Simulation summary

[GW (G0W0 from HSE06)] Mg2PbZnTe4 (Cm), on the lattice of Mg2CdZnTe4: computed Eg = 1.3 eV
[r²SCAN+rVV10] CaInI3 (Cmcm): average volume per atom = 39 A^3/atom
[HSE06] Na4Cu2I5Cl (C2/m): computed Eg = 3.0 eV
[PBEsol] MnFe6Co (Pmm2): net magnetic moment μ = 2.0 μB/atom
[r2SCAN] Fe3Al (Fm-3m), +0.75% uniaxial strain along [110] (remark: doubtful: the cells may differ in a second way, such as a distortion that only some of them made, so their differences needn't come from the stated change): net magnetic moment μ = 1.8 μB/atom [measured: unstrained Fe3Al (Fm-3m): saturation moment per atom 1.3 μB]
[r2SCAN] CdSiAs2 (Cm) (remark: doubtful: it includes the strain energy of another functional's geometry): ΔE relative to the I-42d configuration = 188.6 meV atom⁻¹
[r2SCAN] NbPd (P2/m): average of the 12 shortest interatomic distances from the Pd site = 2.835 Å
[PBEsol] PrVOSe2 (C2/m): unit cell dimension a = 11.36 Å, lattice constant b = 3.801 Å, unit cell dimension c = 8.226 Å, mass per unit volume = 6.842 g/cm3, average nearest-neighbour interatomic distance = 2.312 Å, β (conventional cell) = 90.82 °
[PET-OMat-S (machine-learned potential)] RbCrVCl6 (P-31m): bulk modulus K = 18 GPa
[SevenNet-0 (machine-learned potential)] Co6AgCu (C2/m) (remark: without LO-TO splitting): highest optical phonon frequency at Γ = 254 1/cm
[HSE06] Ba2VO3H (Immm), at 6 GPa: net magnetic moment μ = 0.0 μB/atom
[rev-vdW-DF2] TiZrPtS6 (P3m1): mass per unit volume = 4.862 g/cm3, average nearest-neighbour interatomic distance = 2.466 Å, unit cell dimension a = 3.545 Å, unit cell dimension c = 16.53 Å, average of the 6 shortest interatomic distances from the Ti site = 2.458 Å